a-SiO2 (4.1 OH/nm²), reaction O-H* + Mo(NtBu)2(NMe2)2 → O-Mo(NtBu)2(NMe2)* + HNMe2 (Mo(NtBu)2(NMe2)2 = bis(tert-butylimido)bis(dimethylamido)molybdenum) at a full inhibitor layer of acetic acid (bound by AcOH + OH* → C2H3O2* + H2O; 3.4 per nm²), 1.45 nm² cell / r²SCAN+rVV10 (remark: not checked against measurements; an unconfirmed saddle; one patch of a glass that a learned potential made; the slab has a lower form) / ΔE_TS (vs. separated reactants) -0.28 eV / activation barrier from the adsorbed state 0.60 eV
clean (110) facet of W, reaction Hf(NEtMe)4 → C12H31HfN4* + H* (by C-H scission; Hf(NEtMe)4 = tetrakis(ethylmethylamido)hafnium) at a full inhibitor layer of aniline (bound by aniline → C6H6N* + ½ H2; 2.0 per nm²), less one molecule per cell,, 1.48 nm² cell / r²SCAN+rVV10 (remark: not checked against measurements; an unconfirmed saddle) / ΔE_TS (vs. separated reactants) -1.78 eV / activation barrier from the adsorbed state 0.31 eV / change in transition-state energy on inhibition, inhibited minus uninhibited, most favourable site on each surface 1.63 eV
clean (0001) facet of Ru, reaction Ru(PhEt)(Et-chd) → Ru(PhEt)* + Et-chd* (Ru(PhEt)(Et-chd) = (1-ethyl-1,4-cyclohexadiene)(ethylbenzene)ruthenium), 1.01 nm² cell / optB88-vdW//r²SCAN+rVV10 (remark: r2SCAN+rVV10 missed its lab check on barriers; a higher saddle may lie on the way) / ΔE_TS (vs. separated reactants) -1.82 eV
H/O/TiN(111) with a full O layer on the next-layer N sites and an H:O ratio of 1:3, H sitting on O, reaction O-H* + WF6 → O-WF5* + HF, 0.93 nm² cell / optB88-vdW//r²SCAN+rVV10 (remark: r2SCAN+rVV10 missed its lab check on barriers) / ΔE_TS (vs. separated reactants) -0.17 eV
clean (110) facet of Mo, reaction MoCl5 → MoCl4* + Cl* at a full inhibitor layer of benzenethiol (bound by PhSH → C6H5* + S* + ½ H2; 2.0 per nm²), less one molecule per cell,, 1.54 nm² cell / optB88-vdW//r²SCAN+rVV10 (remark: not checked against measurements; from a constrained structure, not a true saddle) / ΔE_TS (vs. separated reactants) -6.20 eV
amorphous Al2O3 with 7.2 OH per nm², reaction O-H* + Mo(NMe2)4 → O-Mo(NMe2)3* + HNMe2 (Mo(NMe2)4 = tetrakis(dimethylamido)molybdenum) at a full inhibitor layer of (dimethylamino)trimethylsilane (bound by SiMe3(NMe2) + H* → SiC3H9* + C2H7N; 2.7 per nm²), less one molecule per cell,, 1.11 nm² cell / r²SCAN+rVV10 (remark: not checked against measurements; its electronic state is in doubt; one patch of a glass that a learned potential made; the slab has a lower form) / ΔE_TS (vs. separated reactants) 0.18 eV / activation barrier from the adsorbed state 1.06 eV / change in transition-state energy on inhibition, inhibited minus uninhibited, most favourable site on each surface 1.32 eV
hydroxylated monoclinic ZrO2(-111) with 4.5 bridging OH nm⁻², reaction O-H* + MoCl5 → O-MoCl4* + HCl at a full inhibitor layer of acetylacetone (enol) (bound by Hacac + OH* → C5H7O2* + H2O; 3.0 per nm²), less one molecule per cell,, 1.33 nm² cell / rev-vdW-DF2//r²SCAN+rVV10 (remark: not checked against measurements; from a constrained structure, not a true saddle; the reference layer relaxed to a lower form; the top may be a constrained point on the way into the layer) / ΔE_TS (vs. separated reactants) -0.08 eV / change in transition-state energy on inhibition, inhibited minus uninhibited, most favourable site on each surface 1.62 eV
clean (111) facet of Cu, reaction [C4H9O3P]H* + RuCp2 → [C4H9O3P]Ru(C5H5)* + CpH (RuCp2 = bis(cyclopentadienyl)ruthenium) at a full inhibitor layer of butylphosphonic acid (bound by BuPO3H2 → PC4H10O3* + ½ H2; 5.4 per nm²), 1.48 nm² cell / optB88-vdW//r²SCAN+rVV10 (remark: not checked against measurements; from a constrained structure, not a true saddle) / ΔE_TS (vs. separated reactants) 5.50 eV / activation barrier from the adsorbed state 6.08 eV
amorphous Si3N4 with 4.3 NH2 and 4.3 NH per nm², reaction [CH3O3S]* + HfCl4 → Cl* + [CH3O3S]HfCl3 at a full inhibitor layer of methanesulfonic acid (bound by MeSO3H + NH2* → CH3SO3* + NH3; 3.4 per nm²), less one molecule per cell,, 1.16 nm² cell / r²SCAN+rVV10 (remark: not checked against measurements; its edge-sharing tetrahedra may be unusually reactive; one patch of a glass that a learned potential made; the slab has a lower form) / ΔE_TS (vs. separated reactants) 0.82 eV / activation barrier from the adsorbed state 2.01 eV / reaction energy with the products still adsorbed, referenced to the separated reactants 0.38 eV / ΔE_rxn (separated reactants → separated products) 0.46 eV
hydroxylated wurtzite ZnO(0001) with 5.6 bridging OH/nm², reaction O-H* + MoO2Cl2 → O-MoO2Cl* + HCl (first ligand exchange), 1.08 nm² cell / r²SCAN+rVV10 (remark: this method missed its lab check on barriers; a higher saddle may lie on the way; the polar slab has an unscreened field) / relative energy of the transition state (zero = separated reactants) -1.75 eV / energy barrier of the reverse surface reaction, from adsorbed products 0.19 eV
Si22C22O33H66 model of organosilicate glass (SiCOH) with a methyl-to-silicon ratio of 1, reaction Si-O + H2O → Si-OH + H-O of one molecule with one Si-O bond, at one 1.62 Å bond picked for a low transition state, with the attacked Si bonded to 3 O and 1 C, and the leaving O to 2 Si at an angle of 152° to the bond / PBE0-D3(BJ) on r²SCAN+rVV10 geometries (remark: barely checked against measurements; the glass is a bond-switching model; probably about 0.2 eV too low, to judge by coupled cluster on molecules) / saddle-point energy (isolated molecule + pristine glass taken as zero) 1.12 eV / barrier height from the molecule's lowest-energy configuration adjacent to the bond 1.26 eV
a-SiCN:H (39 at.% H, Si36N22C28H54), reaction Si-C + H2 → Si-H + H-C of one molecule with one Si-C bond, mean over 3 typical bonds / r²SCAN+rVV10 (remark: barely checked against measurements; the glass is a bond-switching model; probably about 0.2 eV too low, to judge by coupled cluster on molecules) / saddle-point energy (isolated molecule + pristine glass taken as zero) 3.25 eV / barrier height from the molecule's lowest-energy configuration adjacent to the bond 3.29 eV
amorphous SiBCN (hydrogen content 8 at.%, cell composition Si28B24N54C8H10), reaction B-C + NH3 → B-NH2 + H-C of one molecule with one B-C bond, lowest found in a search over such bonds / rev-vdW-DF2 on r²SCAN+rVV10 geometries (remark: barely checked against measurements; the glass is a bond-switching model; this glass's gap and easiest reactions may be those of defects; probably about 0.2 eV too low, to judge by coupled cluster on molecules) / saddle-point energy (isolated molecule + pristine glass taken as zero) 0.04 eV
amorphous Si2N2O with surface coverages of 1.7 nm⁻² for NH2, 3.4 nm⁻² for OH and 3.4 nm⁻² for NH, reaction N-H* + GeCl4 → N-GeCl3* + HCl, 1.18 nm² cell / rev-vdW-DF2//r²SCAN+rVV10 (remark: r2SCAN+rVV10 missed its lab check on barriers; its edge-sharing tetrahedra may be unusually reactive; one patch of a glass that a learned potential made; the slab has a lower form) / ΔE_TS (vs. separated reactants) 0.06 eV
a-SiOC (9 at.% C, H-free, Si42C10O64 supercell), reaction Si-O + HF → Si-F + H-O of one molecule with one Si-O bond, at one 1.67 Å bond picked for a low transition state, with the attacked Si bonded to 4 O, and the leaving O to 2 Si at an angle of 133° to the bond / r²SCAN+rVV10 (remark: barely checked against measurements; the glass is a bond-switching model; probably about 0.2 eV too low, to judge by coupled cluster on molecules) / saddle-point energy (isolated molecule + pristine glass taken as zero) 0.06 eV / barrier height from the molecule's lowest-energy configuration adjacent to the bond 0.61 eV
amorphous phase of ZrSiO4, reaction Zr-O + H2O → Zr-OH + H-O of one molecule with one Zr-O bond, lowest found in a search over such bonds / r²SCAN+rVV10 (remark: barely checked against measurements; a learned potential made the glass; probably about 0.2 eV too low, to judge by coupled cluster on molecules; the search is unsure in glasses with a metal; the attacked bond doesn't fully break) / saddle-point energy (isolated molecule + pristine glass taken as zero) -1.01 eV